We ran RPBE//rev-vdW-DF2 on the reaction Ru(cyclo[C(CH2CH2)CHCHCHCH])(dmpd)* → Ru(dmpd)* + cyclo[C(CH2CH2)CHCHCHCH]* on Ru(10-11) (dmpd: 2,4-dimethylpentadienyl) (remark: this method puts whole depositions too far uphill) and found that its energy change of the surface reaction, each species adsorbed on its own is -0.28 eV.
When the elementary step CHCHO* + * → C₂H₂* + O* on Rh(111) is calculated with rev-vdW-DF2 (remark: not checked against measurements), the energy change of the surface reaction, each species adsorbed on its own is -0.29 eV.
When the elementary step MoO₂F₂* + * → MoO₂F* + F* on Mo(321) is calculated with rev-vdW-DF2 (remark: this method puts whole depositions too far uphill), the energy change of the surface reaction, each species adsorbed on its own is -0.66 eV.
We ran optB88-vdW//r²SCAN+rVV10 on the reaction O-[C3H9Si]* + Zr(NMe2)4 → O-Zr(NMe2)3* + [C3H9Si]NMe2 (Zr(NMe2)4 = tetrakis(dimethylamido)zirconium) at a full inhibitor layer of (dimethylamino)trimethylsilane (bound by SiMe3(NMe2) + H* → SiC3H9* + C2H7N; 3.0 per nm²) on hydroxylated m-ZrO₂(-111) surface (4.5 bridging OH/nm²) (cell footprint 1.33 nm²) (remark: not checked against measurements) and found that its reaction energy with the products still adsorbed, referenced to the separated reactants is 1.71 eV and its overall energy change of reaction from isolated reactants to isolated products is -0.11 eV.
We ran rev-vdW-DF2//r²SCAN+rVV10 on the reaction [C5H13O2Si]* + Mo(PhEt)2 → [C5H13O2Si]Mo(PhEt)* + PhEt (Mo(PhEt)2 = bis(ethylbenzene)molybdenum) at a full inhibitor layer of trimethoxy(propyl)silane (bound by Si(nPr)(OMe)3 + H* → SiC5H13O2* + CH4O; 2.8 per nm²), less one molecule per cell, on OH-terminated amorphous SiO₂ (4.1 OH nm⁻²) (cell footprint 1.45 nm²) (remark: not checked against measurements; one patch of a glass that a learned potential made; the slab has a lower form) and found that its overall energy change of reaction from isolated reactants to isolated products is 2.05 eV.
When the reaction MoHCp2* → MoH(Cp)* + (Cp)* on Si-terminated hexagonal MoSi2(10-11) is calculated with rev-vdW-DF2 (remark: this method puts whole depositions too far uphill; the surface itself rearranges), the energy change of the surface reaction, each species adsorbed on its own is -0.69 eV.